| Compound | System | Method | Remark | O 1s binding energy shift in the initial-state approximation, relative to the O mean in the pristine film [eV] | Defect-induced initial-state shift in the O 1s binding energy of the same atom [eV] |
|---|---|---|---|---|---|
| a-InGaZnO4 (cooling rate 270 K/ps) | O atom (bonded to 3 In and 1 Zn; 2.63 Å from the defect) at an O vacancy with one H 3.0 Å away (charge -1; as H on metal; the missing O was bonded to 1 In, 1 Ga and 1 Zn; the metals nearest to the vacant site are Zn at 1.6 Å, In at 2.0 Å, Ga at 2.5 Å, Zn at 3.1 Å and Zn at 3.5 Å) | r²SCAN | not checked against measurements; a learned potential made the glass; it may ionize in a larger cell; metals trap two of the electrons, and in HSE06 such forms are almost never as stable as charge +1; includes a lasting rearrangement of the glass; without the cell's charged background, about 0.2 eV higher per unit of positive charge; with the core hole its sign may differ | -0.24 | 0.28 |